{"compound": "Zn2Sn2SbAs3", "space_group": "C2", "system": "electron carriers", "method": "HSE06 + SOC", "Seebeck coefficient at 300 K (doping 1e+18 per cm³) [μV/K]": -121, "Seebeck coefficient at 300 K (doping 1e+19 per cm³) [μV/K]": -46, "Seebeck coefficient at 300 K (doping 1e+20 per cm³) [μV/K]": -50}
{"compound": "Y4Al2O9", "space_group": "P21/c", "system": "electrons", "method": "r2SCAN + SOC", "Seebeck coefficient at 300 K (doping 1e+18 per cm³) [μV/K]": -404, "Seebeck coefficient at 300 K (doping 1e+19 per cm³) [μV/K]": -213, "Seebeck coefficient at 300 K (doping 1e+20 per cm³) [μV/K]": -71}
{"compound": "Ag2SiTe3", "space_group": "Cmc21", "system": "electron carriers", "method": "r2SCAN + SOC", "remark": "The undoped crystal's own electrons and holes change the coefficient by 10 μV/K or more up to 10¹⁹ per cm³ at 900 K, and the second set's often at heavier doping and lower temperature too. Those values hang on the gap, and on giving electrons and holes the same relaxation time. r2SCAN usually makes a gap too narrow. HSE06 gives these bands a gap of 1.12 eV", "Seebeck coefficient at 300 K (doping 1e+18 per cm³) [μV/K]": -395, "Seebeck coefficient at 300 K (doping 1e+19 per cm³) [μV/K]": -245, "Seebeck coefficient at 300 K (doping 1e+20 per cm³) [μV/K]": -145, "Seebeck coefficient at 300 K (doping 1e+21 per cm³) [μV/K]": -47}
{"compound": "Rb2CuTaS4", "space_group": "Fddd", "system": "p-type conduction", "method": "HSE06 + SOC", "Seebeck coefficient at 300 K (doping 1e+18 per cm³) [μV/K]": 714, "Seebeck coefficient at 300 K (doping 1e+19 per cm³) [μV/K]": 516, "Seebeck coefficient at 300 K (doping 1e+20 per cm³) [μV/K]": 318, "Seebeck coefficient at 300 K (doping 1e+21 per cm³) [μV/K]": 127}
{"compound": "BaSr2GaO4F", "space_group": "I4/mcm", "system": "electron carriers", "method": "HSE06 + SOC", "Seebeck coefficient at 300 K (doping 1e+18 per cm³) [μV/K]": -371, "Seebeck coefficient at 300 K (doping 1e+19 per cm³) [μV/K]": -184, "Seebeck coefficient at 300 K (doping 1e+20 per cm³) [μV/K]": -54}
{"compound": "Ba2LaSbO6", "space_group": "C2/m", "system": "electron carriers", "method": "r2SCAN + SOC", "Seebeck coefficient at 300 K (doping 1e+18 per cm³) [μV/K]": -440, "Seebeck coefficient at 300 K (doping 1e+19 per cm³) [μV/K]": -248, "Seebeck coefficient at 300 K (doping 1e+20 per cm³) [μV/K]": -108, "Seebeck coefficient at 300 K (doping 1e+21 per cm³) [μV/K]": -51}
{"compound": "BaZn(CO3)2", "space_group": "R-3", "system": "holes", "method": "r2SCAN + SOC", "remark": "The holes are so heavy that they may hop rather than move in bands, which the calculation assumes", "Seebeck coefficient at 300 K (doping 1e+18 per cm³) [μV/K]": 845, "Seebeck coefficient at 300 K (doping 1e+19 per cm³) [μV/K]": 647, "Seebeck coefficient at 300 K (doping 1e+20 per cm³) [μV/K]": 448, "Seebeck coefficient at 300 K (doping 1e+21 per cm³) [μV/K]": 250}
{"compound": "titanite (calcium titanium silicate)", "space_group": "C2/c", "system": "electron carriers", "method": "HSE06 + SOC", "Seebeck coefficient at 300 K (doping 1e+18 per cm³) [μV/K]": -642, "Seebeck coefficient at 300 K (doping 1e+19 per cm³) [μV/K]": -445, "Seebeck coefficient at 300 K (doping 1e+20 per cm³) [μV/K]": -257, "Seebeck coefficient at 300 K (doping 1e+21 per cm³) [μV/K]": -121}